Simulation summary

## As1 B6 P5 (Cm), neutral vacancy on the P sublattice (VP) (site 1 of 5), 24-atom supercell
PBEsol+SOC results
total magnetization of the cell: 0.999 μB
largest local spin magnetic moment μ_spin: 0.299 μB
maximum on-site orbital magnetic moment (absolute value): 0.000 μB

## Al2 B2 P3 Sb1 (R3m), neutral vacancy on the P sublattice (VP) (site 3 of 3), 32-atom supercell
PBEsol+SOC results
total magnetization of the cell: 0.900 μB
largest local spin magnetic moment μ_spin: 0.264 μB
maximum on-site orbital magnetic moment (absolute value): 0.000 μB

## γ-InSe (R3m), Ni substituting for In (site 2 of 2), 1 in 14
r2SCAN+rVV10 results
remark: doubtful: the moment doesn't fit the electron count, so bands are partly filled on this k-mesh
total magnetization of the cell: 1.25 μB
largest local spin magnetic moment μ_spin: 0.959 μB

## Cu2CdSiSe2Te2 (C2), Bi substituting for Si, 1 in 5
PBEsol results
remark: doubtful: the moment doesn't fit the electron count, so bands are partly filled on this k-mesh
total magnetization of the cell: 0.717 μB
largest local spin magnetic moment μ_spin: 0.070 μB

## magnesium boronitride (P4/mmm), B-site Fe (FeB), 1/8 substitution
r2SCAN results
remark: doubtful
total magnetization of the cell: 1 μB

## Ba6Ni5O15 (R32), Mg substituting for Ni (site 3 of 3), 1 in 5
vdW-DF results
total magnetization of the cell: 0.000 μB
largest local spin magnetic moment μ_spin: 0.001 μB

## Al3 Ga1 N3 P1 (Cm), neutral vacancy on the Ga sublattice (VGa) (next to 4 N), 32-atom supercell
PBEsol results
remark: doubtful: the moment doesn't fit the electron count, so bands are partly filled on this k-mesh
total magnetization of the cell: 1.5 μB
largest local spin magnetic moment μ_spin: 0.376 μB

## alpha-TeVO4, vanadium-site Ta (Ta(V)), 1/8 substitution
r2SCAN results
total magnetization of the cell: 8 μB
largest local spin magnetic moment μ_spin: 1.564 μB